Calculated properties

| formula | space group | system | functional | remark | result | experiment |
|---|---|---|---|---|---|---|
| 3R-copper aluminum dioxide | - | +1% biaxial strain in the (0001) plane | PBEsol | doubtful | phonon thermal conductivity along the c-axis at room temperature 65.82 W/m·K | unstrained CuAlO2 (delafossite, R-3m): thermal conductivity = 3.5 W/(m K) (298 K) |
| Sr₃SnTe₄ (strontium tin telluride) | Pm3̄m | - | PBEsol | - | calculated density 5.268 g cm⁻³; average nearest-neighbor distance 3.276 angstrom; cell parameter a 6.551 angstrom; average distance from Sn to its 6 nearest neighbors 3.276 angstrom; average distance from Sr to its 6 nearest neighbors 3.276 angstrom | - |